| crystal | symmetry | theory | result |
|---|---|---|---|
| AgBCl4 | P-42c | HSE06 | calculated electronic band gap 5.3 eV |
| MgPd2Ag | P4/mmm | r2SCAN | 4d-projected electron count per Pd site in the occupied bands 9.6; DOS-weighted average of E − EF over occupied Pd 4d states -2.37 eV; 4d-projected electron count per Ag site in the occupied bands 9.8; DOS-weighted average of E − EF over occupied Ag 4d states -4.58 eV |
| Pd9CuGa2 | P4/mmm | r2SCAN | reflectivity at 450 nm 56 %; reflectivity at 550 nm 64 %; reflectivity at 633 nm 65 %; reflectivity at 650 nm 65 % |
| CsVSbI6 | P312 | HSE06 | calculated direct band gap 2.95 eV; calculated band gap including spin-orbit coupling 2.60 eV |
| C22H30MgN4O12 | P-1 | r2SCAN+rVV10 | energy above the ground-state hull 122 meV atom⁻¹; cohesive energy 4.82 eV atom⁻¹; mass density 1.53 g/cm³ |
| K2LiEuI6 | Fm-3m | HSE06 | calculated electronic band gap 0.3 eV |
| Cs2ZnPdF6 | Fm-3m | HSE06 | calculated direct band gap 3.46 eV |
| Ca4RhIr | C2/c | r2SCAN | reflectivity at 450 nm 44 %; reflectivity at 550 nm 46 %; reflectivity at 633 nm 50 %; reflectivity at 650 nm 51 % |
| Cu2AgAu8 | Cmmm | r2SCAN | imaginary part of the interband dielectric function at 3 eV 7.9; imaginary part of the interband dielectric function at 5 eV 4.4 |
| Rh7Pd | Fm-3m | r2SCAN | minimum Rh–Pd interatomic distance 2.70 Å; nearest-neighbour Rh–Rh distance 2.70 Å |
| Co4AlS8 | F-43m | r2SCAN | mean atoms-in-molecules (AIM) basin volume for Co 9.2 Å³; mean atoms-in-molecules (AIM) basin volume for Al 5.5 Å³; mean atoms-in-molecules (AIM) basin volume for S 21.8 Å³ |
| BaNi2In | P6_3/mmc | r2SCAN | spectral extent of optical hyperbolicity 0.05 eV; average interband dielectric loss factor ε″ over the 800–2500 nm band 16 |